Q: What does PBEsol give for LaLuY₂O₆ (space group Pm)?
A: The mixing energy relative to LaYO₃ and LuYO₃ in the P2/m structure is 2.232 meV atom⁻¹.